Simulation summary

| crystal | space group | case | method | remark | result |
|---|---|---|---|---|---|
| Mo2C | Pbcn | Bi-for-C substitution (Bi_C) | r2SCAN meta-GGA | not checked against measurements | solution energy of Bi relative to bulk Bi and diamond 8.93 eV |
| Mo interstitial in a-As2Se3 | - | q = +1, EF = Eg/2 above the VBM, average of the lowest-energy sites of all cells | HSE06 on r2SCAN geometries | not checked against measurements; a learned potential made the glass; the guest binds to a flaw of the glass in some cells | incorporation energy relative to an isolated Mo atom -5.40 eV |
| interstitial Ti impurity in hydrogenated silicon nitride dielectric (amorphous SiN:H, [H] = 20 at.%) | - | q = +4, EF = Eg/2 above the VBM, average of the lowest-energy sites of all cells | DD-PBE0 on r2SCAN geometries | not checked against measurements; the glass is a bond-switching model | incorporation energy relative to an isolated Ti atom 0.32 eV |
| amorphous GeS2 | - | one HCl molecule, at one cell's lowest site, centred 2.92 Å from the nearest atom of the undisturbed glass, closest contact H to S 2.12 Å | PBE0-D3(BJ) on r2SCAN+rVV10 geometries | not checked against measurements; a learned potential made the glass; for the intact gas, which may also react with the glass | E_sol (vs. free gas, < 0 if bound) -0.39 eV |
| Ni2Si | Pnma | He trapped at a vacancy of Ni, lowest of the inequivalent Ni sites, He coordinated by 5 Si and 8 Ni, vacancy formation included, He from He gas, removed Ni referenced to the pure element | r2SCAN meta-GGA | not checked against measurements | dissolution energy neglecting zero-point vibrations 3.02 eV; dissolution energy including zero-point vibrational energy 3.13 eV |
| amorphous Y2Si2O7 | - | one H2O molecule, at one cell's lowest site, centred 2.49 Å from the nearest atom of the undisturbed glass, closest contact H to O 1.58 Å | rev-vdW-DF2 on r2SCAN+rVV10 geometries | not checked against measurements; a learned potential made the glass; for the intact gas, which may also react with the glass | E_sol (vs. free gas, < 0 if bound) -1.52 eV |
| TaN | P-62m | interstitial Br (Br_i), energetically most favorable site, Br dislodges N and takes its place, 5 Ta and 4 N around Br, host N moved off regular sites, for HBr decomposing to dissolved Br and free H2 | RPBE on rescaled r2SCAN geometries | not checked against measurements; the small cell strains the interstitial, raising its energy | dissolution energy neglecting zero-point vibrations 9.53 eV; dissolution energy with r2SCAN zero-point correction 9.56 eV |
| interstitial Ga in a-SiCN:H with 21 at.% H | - | q = +3, EF = Eg/2 above the VBM, average of the lowest-energy sites of all cells | r2SCAN meta-GGA | not checked against measurements; the glass is a bond-switching model; the guest binds to a flaw of the glass in some cells; the glass settled further in some cells | solution energy relative to bulk Ga 3.54 eV; incorporation energy relative to an isolated Ga atom 0.71 eV |
| MoP | P-6m2 | Pd on Mo's site, rich limits set by the pure elements or spontaneous vacancies, ignoring other compounds | RPBE on r2SCAN geometries | not checked against measurements | Pd impurity formation energy in the Mo-rich limit, referenced to bulk Pd 1.65 eV; Pd impurity formation energy in the P-rich limit, referenced to bulk Pd 0.39 eV |
| an extra Co atom in phosphosilicate glass with one P to eight Si | - | charge +3, Fermi level at mid-gap, mean over cells' lowest sites | r2SCAN+rVV10 on r2SCAN geometries | not checked against measurements; the glass is a bond-switching model; charge or spin leaves the guest in some cells; an electronic state is unsure | solution energy relative to bulk Co 7.18 eV; incorporation energy relative to an isolated Co atom 2.29 eV |
| an extra Li atom in amorphous GeSe | - | charge +1, Fermi level at mid-gap, mean over cells' lowest sites | DD-PBE0 on r2SCAN geometries | not checked against measurements; a learned potential made the glass | incorporation energy relative to an isolated Li atom -3.23 eV |
| In interstitial in a-WO3 | - | q = +3, EF = Eg/2 above the VBM, average of the lowest-energy sites of all cells | DD-PBE0 on r2SCAN geometries | not checked against measurements; a learned potential made the glass; the glass settled further in some cells | incorporation energy relative to an isolated In atom -8.50 eV |
| TaC | Fm-3m | In on Ta's site, rich limits set by the pure elements or spontaneous vacancies, ignoring other compounds | RPBE on r2SCAN geometries | not checked against measurements | In impurity formation energy in the Ta-rich limit, referenced to bulk In 4.30 eV; In impurity formation energy in the C-rich limit, referenced to bulk In 3.88 eV |
| TiN | Fm-3m | interstitial vanadium | PBEsol on r2SCAN geometries | not checked against measurements | solution energy of V relative to bulk V 7.94 eV |
| Ni3Si | Pm-3m | La-for-Si substitution (La_Si), element-rich limits at μi = μi(pure element) or where a vacancy formation energy reaches zero, other compounds neglected | r2SCAN meta-GGA | not checked against measurements | La impurity formation energy in the Ni-rich limit, referenced to bulk La 1.72 eV; La impurity formation energy in the Si-rich limit, referenced to bulk La 3.46 eV |
| AlV2C | P6_3/mmc | Zr-for-Al substitution (Zr_Al) | r2SCAN meta-GGA | not checked against measurements | dissolution energy of Zr with elemental bulk Zr and Al as reference states 1.05 eV |